MoF adsorbed on Mo(110) with an F precoverage of 10.7 nm⁻² (1.12 nm² cell) was studied in rev-vdW-DF2 (remark: the layer rearranges into a higher form than its reference, and a lower one may exist; the layer has a lower arrangement that the search missed), where its d_min(Mo_ads-Mo_surf) equals 2.43 Å and its Mo–F bond length in the adsorbate equals 1.89 Å.